Calculated properties

| formula | symmetry | method | electron effective mass along the b axis [m_e] | electron m* at 3° relative to the a–b plane normal [m_e] | me* at 3° from a [m_e] |
|---|---|---|---|---|---|
| CaSiP₂O₈ | No. 12 | r2SCAN | 0.51 | 0.52 | 0.61 |